Computed values

Calculations on calcio-olivine (Ca$_{2}$SiO$_{4}$) with r2SCAN+U ΔSCF yield a Stokes shift of Eu²⁺ of 0.56 eV.